Computed values

pristine C54 TiSi2(001), surface Ti atom (bonded to H and 8 Si; level with the adsorbate-free surface's top heavy atom) beside intact adsorbed AlEt3, surface coverage 0.64 nm⁻² by PBEsol ΔSCF on r2SCAN+rVV10 geometries (remark: its lab check passed, but had no case like this; the thin slab distorts; the surface is metastable, as it has a lower form; its calibration, in a metal, may not carry over) → Ti 2p3/2 BE (vs. E_F, one-point calibration to experiment) 453.82 eV
hydroxylated α-quartz SiO2(0001) (9.7 geminal silanols/nm²), etch step (*O)2SiF2 + PF3(g) → (*O)SiF3 + *OPF2 (PF3 breaking the Si-O back bond), 1.44 nm² slab model by transition-state theory on HSE06-D3(BJ)//r2SCAN+rVV10 with a CCSD(T) cluster correction (remark: r2SCAN+rVV10 missed its lab check on barriers) → log10 reaction rate (s⁻¹ per free site, from gas, 1 Torr, 25 °C) -54.0, log10 reaction rate (s⁻¹ per free site, from gas, 1 Torr, 250 °C) -30.7, log10 reaction rate (s⁻¹ per free site, from gas, 1 Torr, 600 °C) -18.0, log10 of the rate constant in s⁻¹ for reaction from the adsorbed state at 25 °C -46.4, log10 of the rate constant in s⁻¹ for reaction from the adsorbed state at 250 °C -21.9
a single Ru adatom on bare ZrN(100) by RPBE (remark: the same calculation in r2SCAN+rVV10 missed its lab check on barriers; the program warned about an electronic state) → adatom migration barrier for hopping in the most favorable direction 1.195 eV
gas-phase ligand exchange between TiCl4 and Zn(C2H5)2 to form Ti(C2H5)Cl3 and Zn(C2H5)Cl by ωB97X-D3(BJ) → reacting Ti-Cl bond length in reactant 1 2.16 Å, Mayer bond order in reactant 1 of the Ti–Cl bond involved in the reaction 1.20, q_Hirshfeld(Ti) in the first reactant 0.42 e, R_Zn–C (reacting bond in reactant 2) 1.96 Å, Mayer bond index for the Zn-C bond that reacts in the second reactant 0.97, Zn Hirshfeld charge (reactant 2) 0.48 e
gaseous Mn(allyl)⁻, sextet, anion of: (allyl)manganese by ωB97X-D3(BJ) → zero-point vibrational energy 1.850 eV
BaAu2Sn2 (space group P4/nmm), r2SCAN structure by r2SCAN + spin-orbit coupling → resistivity–mean free path product for transport along a, constant-λ approximation 13.2 ×10⁻¹⁶ Ω m², resistivity–mean free path product for transport along c, constant-λ approximation 35.2 ×10⁻¹⁶ Ω m², resistivity scaling figure of merit ρλ (constant-λ approximation, from orientation-averaged σ) 16.7 ×10⁻¹⁶ Ω m²
an isolated pair of neutral N and Rb atoms, lowest electronic state found, relative to the separate atoms by scalar-relativistic Hartree-Fock (remark: not checked against measurements) → V(r = 0.15 Å) 8692.1 eV, V(r = 0.2 Å) 5040.1 eV, V(r = 0.25 Å) 3267.9 eV, V(r = 0.3 Å) 2193.6 eV, V(r = 0.35 Å) 1503.1 eV, V(r = 0.4 Å) 1059.6 eV
surface reaction BH3_ads → BH2_ads + H_ads on Mo(110) with 10.7 × 10¹⁴ cm⁻² of preadsorbed F, lateral cell area: 1.12 nm² by r2SCAN+rVV10//rev-vdW-DF2 (remark: the same calculation in rev-vdW-DF2 missed its lab check on clean surfaces' barriers; the layer has a lower arrangement that the search missed; the layer rearranges into a higher form than its reference, and a lower one may exist; any barrier to entering the layer is left out) → saddle-point energy with respect to the gaseous reactant -2.58 eV
an isolated pair of neutral C and Cr atoms, lowest electronic state found, positive if the Cr end is positive by scalar-relativistic r2SCAN → dipole moment μ at an interatomic distance of 0.8 Å -1.80 D, dipole moment μ at an interatomic distance of 0.9 Å 0.66 D, dipole moment μ at an interatomic distance of 1 Å 2.33 D, dipole moment μ at an interatomic distance of 1.1 Å 3.33 D, dipole moment μ at an interatomic distance of 1.2 Å 3.70 D, dipole moment μ at an interatomic distance of 1.3 Å 4.71 D
bare RuAl(110), Cl atom (in Cl4W; bonded to W, and to Ru of the surface) of reacted WCl6 (split into Cl4W (on Al and Ru) and 2 × Cl (on Al and Ru)), coverage 1.00 per nm² by r2SCAN ΔSCF on r2SCAN+rVV10 geometries (remark: not checked against measurements; other products may be lower) → Cl 2p3/2 XPS chemical shift referenced to Cl bonded to W in the free WCl6 molecule after addition of the adsorbate-free surface's work function -2.22 eV, initial-state component of the Cl 2p3/2 binding energy shift with respect to Cl bound to W in gaseous WCl6, vacuum-referenced by adding the adsorbate-free surface's work function -0.10 eV, Cl 2p3/2 BE shift due to final-state effects, referenced to Cl bound to W in WCl6 vapor (WF of the adsorbate-free surface added to the BE) -2.12 eV
wurtzite ZnO, Li interstitial (Li_i) by DD-RSH-CAM (remark: a lower state may be missing; this method missed its lab check) → upper limit of the stable charge-state range 1 e, lowest stable charge state 0.00 e
amorphous In-Zn oxide (In:Zn = 1:3), Zn atom (bonded to 5 O at 1.96 to 2.39 Å), defect-free, quenched sample 2 by LAK on r2SCAN geometries (remark: such values missed their lab check; a learned potential made the glass) → ⁶⁷Zn quadrupolar coupling constant C_Q 21.5 MHz